Calculated properties

amorphous InGaZnO₄ (a-InGaZnO₄), O atom (bonded to 2 In, 1 Ga and 1 Zn; 2.95 Å from the defect) at interstitial H (charge -1; as H on metal; nearest metals Zn at 1.6 Å, Zn at 1.8 Å, Ga at 2.6 Å, Zn at 2.7 Å and In at 3.2 Å) by r2SCAN (remark: not checked against measurements; a learned potential made the glass; usually not the lowest form at this charge; without the cell's charged background, about 0.2 eV higher per unit of positive charge; with the core hole its sign may differ) -> initial-state O 1s core-level shift (CLS) from the mean O binding energy in the defect-free film -0.06 eV, initial-state chemical shift of the O 1s XPS binding energy from the same atom's defect-free value -0.03 eV